Compound & Space group & System & Functional & Phonon frequency below which 50% of the heat is carried for a grain size of 100 nm [cm-1] & Phonon frequency below which 90% of the heat is carried for a grain size of 100 nm [cm-1] \\
\hline
AuInO2 & R-3m, No. 166 & at 600 K & r2SCAN meta-GGA & 92 & 206 \\